{"formula": "cubic scandium oxide", "case": "oxygen vacancy, net magnetization 0 μB (q = 0), 1 μB (q = -1)", "xc": "HISS", "remark": "such values missed their lab check", "emission width at 0 K (hole capture at charge -1) [eV]": 0.55}
{"formula": "P42/nmc polymorph of HfO2 with an overall cation-site Sr occupancy of 6.25%, a compensating O-site vacancy fraction of 3.12% and the dopants ordered to fill contiguous cation planes one at a time, perpendicular to the polar polymorph's c axis", "case": "supercell of Hf30Sr2O62, σij = 0 for all components", "xc": "r²SCAN", "remark": "not checked against measurements; the tetragonal cell is distorted, and is tetragonal only on average", "longest edge of the pseudocubic cell [Å]": 5.167}
{"formula": "SnO2:I (P42/mnm, 3.12% of the O sublattice, [I] = 1.7×10²¹ cm⁻³)", "case": "periodic charge-neutral dopants, lattice of the undoped crystal from r2SCAN, site point group m, no spin-orbit coupling", "xc": "r²SCAN", "remark": "not checked against measurements; the host is distorted throughout the cell; another form is close in energy, and other methods may prefer it", "Fermi level above the conduction band edge (undoped host with as many electrons in rigid bands) [eV]": 1.580, "density of states at the Fermi level (undoped host with as many electrons in rigid bands) [per eV per cm³]": 2.3e+21}
{"formula": "a-In–Ga–Zn–O with cation ratio In:Ga:Zn = 3:1:1", "case": "In atom (bonded to 5 O; 2.39 Å from the defect) at interstitial H (charge +1; as a hydroxyl; nearest metals In at 2.4 Å, Zn at 2.6 Å, In at 2.6 Å, In at 2.9 Å and Ga at 3.0 Å)", "xc": "HSE06 on r2SCAN geometries", "remark": "such values missed their lab check, which had only other elements; a learned potential made the glass", "quadrupole coupling C_Q of ¹¹⁵In [MHz]": 235}
{"formula": "reactant complex of the gas-phase ligand exchange Ni(CH2CHCH2)Cp + In(CH3)3 → Ni(CH3)Cp + In(CH2CHCH2)(CH3)2", "case": "multiplicity: singlet", "xc": "ωB97M-V//ωB97X-D3(BJ)", "remark": "not checked against measurements", "enthalpy at 298 K relative to the separated reactants [kJ/mol]": -32.8}
{"formula": "HZO (HfZrO4)", "sg": "Pc, monoclinic", "case": "carbon–lanthanum defect pair (C_{O}–La_{Zr}), chemically ordered alloy, most stable configuration at every charge state", "xc": "HSE", "remark": "the supercell may bias an open shell's anisotropy; not checked against measurements", "slope of the formation energy with tensile biaxial strain in the (001) plane (charge 0) [meV/%]": -236, "slope of the formation energy with tensile strain under uniaxial stress along [100] (charge 0) [meV/%]": -97}
{"formula": "Pt_2/ML-MoSe2 (ML = monolayer)", "case": "unreacted with the surface", "xc": "rev-vdW-DF2", "remark": "the same calculation in r2SCAN+rVV10 missed its lab check; the flat form isn't level", "energy of the heaped or upright form less the flat-lying form [eV]": 0.35}
{"formula": "acetic acid adsorbed on hydroxylated tetragonal SrTiO3(001), SrO-ended, with 3.3 OH that bridge two Sr and 3.3 lattice OH per nm²", "case": "0.83 intact molecules per nm²", "xc": "RPBE-D3//r2SCAN+rVV10", "remark": "not checked against measurements; the real surface's reconstruction is left out; the surface is metastable, as it has a lower form; at best metastable, as a reacted form is lower in r2SCAN+rVV10; a bond of the surface opens", "adsorption energy (negative if bound) [eV]": -0.76}
{"formula": "V_O with 2 added F near the m-HfO2(001)/a-SiO2 interface", "case": "0.7 Å from interface 1, on the monoclinic HfO2 side", "xc": "HSE", "remark": "one site in one model; includes a wider rearrangement of the stack; involves a charge at which the stack's own anions bond to each other; this method missed its lab check", "transition level above valence band of monoclinic HfO2 (+2/0) [eV]": 1.22}
{"formula": "uncovered (111) face of platinum", "case": "N atom (in C6H18N3Si; bonded to 2 C and Si) of reacted SiH(NMe2)3 (split into C6H18N3Si (on Pt) and H (on Pt)), adsorbate coverage of 0.94 per nm²", "xc": "r2SCAN on r2SCAN+rVV10 geometries", "remark": "other products may be lower", "Bader charge of N (ground state) [e]": -1.56}
{"formula": "Hf0.5Zr0.5O2 in the tetragonal P42/nmc phase with 6.25% tin substitution on the cation sublattice", "case": "in-plane lattice fixed to the polar phase's (111) plane at -2% biaxial strain, most stable orientation of this phase, one Hf15Zr15Sn2O64 special quasirandom structure", "xc": "r2SCAN+rVV10", "remark": "this method missed its lab check; the tetragonal cell is distorted, and is tetragonal only on average", "energy relative to the polar Pca21 film [meV per formula unit]": 21.7}
{"formula": "wurtzite aluminum nitride", "case": "titanium–yttrium defect pair (Ti_{Al}–Y_{Al}), charge +1, atom: Y with 5 N at 2.15 to 2.96 Å, part of the defect", "xc": "PBEsol ΔSCF on r2SCAN geometries", "remark": "such values missed their lab check, which had only other elements", "core-level Y 3d binding-energy shift (relative to Y on Al's site at charge 0) [eV]": 0.62}
{"formula": "uncovered (0001) face of cobalt", "case": "O atom (bonded to 3 Co of the surface; one of 2 alike) of the adsorbed product of the step O2 → O* + O* (O2 dissociates at its O-O bond), adsorbate coverage of 1.19 per nm²", "xc": "RPBE ΔSCF on r2SCAN+rVV10 geometries", "remark": "the product may have lower forms", "core-level O 1s binding energy (from the Fermi level, calibrated to one measured line) [eV]": 529.38}
{"formula": "palladium monosilicide (PdSi)", "sg": "Pnma, orthorhombic", "case": "MnP-type phase, cell edges b < a < c, stretched along [001] with zero transverse and shear stresses", "xc": "r²SCAN", "Young's modulus (at small strain) [GPa]": 138}
{"formula": "boron nitride (BN)", "sg": "P6_3mc, hexagonal", "case": "wurtzite phase, under uniaxial tensile stress in the [0001] direction", "xc": "r²SCAN", "true tensile stress (at 12.5% tensile strain) [GPa]": 12.8}
{"formula": "Ru_Al at the RuAl(110)/α-quartz SiO2(0001) coincidence interface with O-terminated SiO2", "case": "ground-state site, one antisite per 1.26 nm² of interface, 10:6 surface-cell match, rotation angle 0°, SiO2 under 1.1% and -1% in-plane strain", "xc": "r²SCAN", "remark": "an idealized interface, with no sites tried inside the SiO2; the partner has distorted; the host has moments that may be an artifact; the interface was relaxed in a higher electronic state", "shortest Ru-Ru distance from the antisite atom [Å]": 2.42, "shortest Ru-Al distance from the antisite atom [Å]": 2.80, "Bader charge of the Ru antisite atom [e]": -0.13, "Hirshfeld magnetic moment of the Ru antisite atom [μB]": 0.92, "Voronoi volume of the Ru antisite atom [Å³]": 14.8}
{"formula": "a-In-Ga-O (cation ratio In:Ga = 1:5)", "case": "O atom (neighbours Ga at 1.83 Å (which has 4 O), Ga at 1.88 Å (4 O), Ga at 1.92 Å (4 O); 2.42 Å from the defect) at an O vacancy (charge +2; the missing O was bonded to 3 Ga; nearest metals Ga at 2.2 Å, Ga at 2.6 Å, Ga at 2.9 Å, Ga at 3.1 Å and Ga at 3.1 Å)", "xc": "LAK with a full core hole on r2SCAN geometries", "remark": "such values missed their lab check; a learned potential made the glass", "shift of the onset of the O K-edge absorption (relative to the same atom without the defect) [eV]": 0.20, "shift of the centroid of the O K-edge absorption (relative to the same atom without the defect) [eV]": -0.03}
{"formula": "Si(111) with OH chemisorbed on all top-layer Si atoms, one per atom", "case": "C atom (in C2H6In; bonded to 3 H and In; one of 2 alike) of reacted InMe3 (split into C2H7InO (with OH from the slab, with no bond to the surface) and CH3 (on Si)), adsorbate coverage of 0.87 per nm²", "xc": "HSE06 ΔSCF on r2SCAN+rVV10 geometries", "remark": "not checked against measurements; an idealized termination; other products may be lower", "core-level C 1s binding-energy shift (relative to C bonded to 3 H and In in gaseous InMe3) [eV]": -0.34}
{"formula": "a-SiO2 (1.4 free OH nm⁻²)", "case": "etch step (*O)Si(OH)3 + H2O(g) + H2O(g) → *OH + H2O(g) + Si(OH)4(g) (H2O breaking the last Si-O back bond, with a second H2O as the proton's relay; once the site has reacted with 2 H2O), reaction site: Si, initial bonds to O: 1.62, 1.62, 1.63 and 1.64 Å, bond broken: 1.64 Å, cell area: 1.45 nm²", "xc": "rev-vdW-DF2//r2SCAN+rVV10", "remark": "r2SCAN+rVV10 missed its lab check on barriers; a higher saddle may lie on the way; one patch of a glass that a learned potential made; one site of one small amorphous model; the surface is metastable, as it has a lower form", "activation barrier (from the adsorbed state) [eV]": 1.07, "transition-state energy (relative to the separated reactants) [eV]": -0.12, "reverse barrier (from the adsorbed products) [eV]": 0.66, "overall barrier (largest rise from any state to a later one, desorption included) [eV]": 2.06}
{"formula": "bulk CdTe (F-43m) in which 3.12% of the tellurium sites are occupied by iodine (impurity density 4.5×10²⁰ cm⁻³)", "case": "neutral dopants in a periodic supercell, lattice constants fixed at the undoped r2SCAN+rVV10 values, without SOC", "xc": "HSE06 on r2SCAN geometries", "remark": "this method missed its lab check", "calculated change in the band gap (undoped host with as many electrons in jellium) [eV]": -0.048}
{"formula": "reaction Co(EtCp)2* → Co(EtCp)* + (EtCp)* on Si-terminated CoSi2(111) precovered with 5.4 Cl per nm²", "case": "in-plane cell area 1.49 nm²", "xc": "harmonic transition-state theory on optB88-vdW//rev-vdW-DF2", "remark": "the same calculation in rev-vdW-DF2 missed its lab check on clean surfaces' barriers; the saddle has no imaginary mode on a rigid slab; any barrier to entering the layer is left out; DFT didn't follow the whole path; the saddle is mainly another motion than the bond's breaking; may be too fast, as any rise to the separated fragments isn't counted", "log10 of the reaction probability per collision from the gas (300 °C, if the layer doesn't block it)": -4.5}
{"formula": "alpha-Al2O3", "sg": "R-3c", "case": "interstitial Fe, neutral, 2 unpaired electrons, averaged over directions", "xc": "r2SCAN + T-matrix and Boltzmann transport", "remark": "this method missed its lab check; leaves out scattering by the defect's spin or reorientation; may not be converged in the phonon mesh", "threshold defect concentration (lowering the lattice thermal conductivity at 300 K by 10%) [cm⁻³]": 1.5e+19, "threshold defect concentration (lowering the lattice thermal conductivity at 300 K by 50%) [cm⁻³]": 2.4e+20}
{"formula": "gas-phase dissociative electron attachment e⁻ + YCl3(OMe2) → YCl3⁻ + Me2O", "xc": "CCSD(T)//ωB97X-D3(BJ)", "remark": "not checked against measurements", "thermochemical threshold energy at 0 K [eV]": -0.06}
{"formula": "reaction Rh(EtCp)(cod)* + O* → Rh(EtCp)* + cyclo[CH(O)CH2CH2CHCHCH2CH2CH]* on Rh(211) precovered with 7.9 O per nm²", "case": "1.78 nm² cell, cod: 1,5-cyclooctadiene", "xc": "optB88-vdW//rev-vdW-DF2", "remark": "the same calculation in rev-vdW-DF2 missed its lab check on clean surfaces' barriers; the layer rearranges into a higher form than its reference, and a lower one may exist; the barrier may be too high, as the path starts above the reactants' lowest state; only an estimate, as no saddle converged", "activation barrier from the separately adsorbed reactants [eV]": 2.23}
{"formula": "Ge(100)(2×1) with two H atoms per dimer (one on each Ge)", "case": "etch step (*Ge)2(*GeH)Ge• + CH3Cl(g) → (*Ge)2(*GeH)GeCl + CH3(g) (the dangling bond taking Cl from CH3Cl), simulation cell of 1.28 nm²", "xc": "rev-vdW-DF2//r2SCAN+rVV10", "remark": "r2SCAN+rVV10 missed its lab check on barriers; semilocal DFT tends to lower or remove radicals' barriers", "activation barrier (from the adsorbed state) [eV]": 0.46, "transition-state energy (relative to the separated reactants) [eV]": 0.22, "reverse barrier (from the adsorbed products) [eV]": 0.15, "overall barrier (largest rise from any state to a later one, desorption included) [eV]": 0.46}
{"formula": "an N vacancy with added O near the interface of SiO2 on Si3N4", "case": "1.8 Å into the amorphous Si3N4 from interface 1", "xc": "TASK", "remark": "one site in one model; the same calculation in HSE06 missed its lab check", "transition level above valence band of amorphous Si3N4 (+1/-1) [eV]": 2.04}
{"formula": "wet-chemical oxidation of the Ge-Si bond of the SiGe model cluster Ge(SiH3)2(OH)-SiH3 by AcOOH with HF in water", "case": "3 additional explicit water molecules, 1 M preassociated etchant, single-step oxidation", "xc": "ωB97M-V/SMD//B3LYP-D4", "remark": "this method missed its lab check", "Gibbs energy of the reactant complex relative to the separated reactants (25 °C) [kJ/mol]": 16.4, "Gibbs energy of the transition state relative to the separated reactants (Ge-O forms, Si-O forms, Ge-Si breaks, O-O breaks and H transfer, 25 °C) [kJ/mol]": 71.9, "Gibbs energy of the product complex relative to the separated reactants (25 °C) [kJ/mol]": -431.6}
{"formula": "a-In–Ga–Zn–O with cation ratio In:Ga:Zn = 1:4:1", "case": "O atom (bonded to 3 Ga; 2.83 Å from the defect) at an O vacancy (charge +2; the missing O was bonded to 1 In, 1 Ga and 1 Zn; nearest metals Ga at 2.0 Å, Zn at 2.3 Å, In at 2.8 Å, Ga at 3.1 Å and Zn at 3.1 Å)", "xc": "r²SCAN", "remark": "not checked against measurements; a learned potential made the glass; includes a lasting rearrangement of the glass; without the cell's charged background, about 0.2 eV higher per unit of positive charge; with the core hole its sign may differ", "initial-state O 1s binding-energy shift (relative to its element's mean in the defect-free film) [eV]": -0.38, "initial-state O 1s binding-energy shift (relative to the same atom without the defect) [eV]": -0.25}
{"formula": "thermal ALD of CuAl2 on Al/Cu-terminated θ-CuAl2(101) from Cu(P(CH3)3)(acac), then AlI3, then H2", "case": "doses: 10 Pa for 2 s then 100 Pa for 10 s then 100 Pa for 10 s, with 5 s purges, acac: acetylacetonate", "xc": "a mean-field microkinetic model on r2SCAN+rVV10//rev-vdW-DF2 (worse than guessing on published processes)", "remark": "this model missed its lab check; growth from the precursor alone may be false; the precursor already loosens a ligand as it lands; the model has no sink for the precursor's carbon, so any that stays limits growth; saturation is unsure, as dense layers rebuild the surface; no growth of CuAl2, with solid C favoured; that may be false, as this functional puts deposition too far uphill", "net Al growth per cycle (200 °C) [atoms/nm²]": -0.011, "net Cu growth per cycle (200 °C) [atoms/nm²]": 0.00, "net Al growth per cycle (300 °C) [atoms/nm²]": 0.00, "net Cu growth per cycle (300 °C) [atoms/nm²]": 0.019}
{"formula": "a-In-Zn-O (cation ratio In:Zn = 1:3)", "case": "H atom (of a hydroxyl; nearest O at 0.988 and 1.76 Å; its O has Zn at 2.04 Å (which has 5 O), Zn at 2.10 Å (4 O), Zn at 2.15 Å (4 O), In at 2.63 Å (4 O)) at interstitial H (charge -1; as a hydroxyl; nearest metals Zn at 2.3 Å, Zn at 2.4 Å, Zn at 2.5 Å, Zn at 2.5 Å and Zn at 2.5 Å)", "xc": "HSE06 on r2SCAN geometries", "remark": "such values missed their lab check, which had only other elements; a learned potential made the glass; it may ionize in a larger cell; metals trap two of the electrons, and in HSE06 such forms are almost never as stable as charge +1", "quadrupole coupling C_Q of ²H [MHz]": 0.236, "field-gradient asymmetry η": 0.03}
{"formula": "Si0.5Ge0.5(100) with Si–OH and Ge–H on each dimer, the two orientations alternating along the row", "case": "recoil ejection of GeH from the surface, kick along the outward normal to the group GeH as a whole, which has 1 Ge-Ge and 2 Ge-Si bonds to the surface and whose Ge lies 2.12 Å below the highest atom, 1.22 nm² cell at 0 K, one trajectory after a recoil of 8.166 eV, the departing fragment being the kicked atoms with any ligands that hung on them, less any that have broken away", "xc": "r2SCAN molecular dynamics", "rise of the departing fragment (at 144.74 fs) [Å]": 3.51, "rise of the departing fragment (at 182.16 fs) [Å]": 4.02}
{"formula": "Pca21-phase HfO2 with strontium on 3.12% of its cation sites, 1.56% of its O sites vacant to compensate and a further 3.12% vacant without compensation", "case": "no applied stress, one quasirandom Hf31SrO61 supercell, single-domain homogeneous reversal by way of the T phase (P4_2/nmc)", "xc": "DFT-LDA", "remark": "not checked against measurements", "switching barrier [meV per formula unit]": 67.4, "energy of the reversed state relative to the start, with the dopants left in place [meV per formula unit]": 40.3, "spontaneous polarization (half the charge switched along c) [μC/cm²]": 51.3}